{"formula": "Zn2Ni6Zr3", "sg": "Im-3m", "xc": "DFT (r2SCAN)", "N(E_F) [per eV per atom]": 0.57}
{"formula": "Ag3AuTe2", "sg": "P-1", "xc": "r2SCAN+rVV10", "N(E_F) [per eV per atom]": 0.19}